First-principles data

c-boron monoarsenide, carbon-silicon pair (CAs–SiB), charge 0 by r2SCAN meta-GGA (remark: such values missed their lab check, which had only other elements; one k-point can split like atoms by about 0.3 eV) => average change in boron 1s binding energy from its perfect-crystal value for 3 atoms 2.2 Å from the defect center (initial-state approximation) 0.31 eV, average change in boron 1s binding energy from its perfect-crystal value for 3 atoms 4.5 Å from the defect center (initial-state approximation) 0.19 eV
BN in F-43m, Mg on B's site next to O on N's site, charge 0 by r2SCAN meta-GGA (remark: such values missed their lab check, which had only other elements) => average change in boron 1s binding energy from its perfect-crystal value for 3 atoms 2.0 Å from the defect center (initial-state approximation) 1.02 eV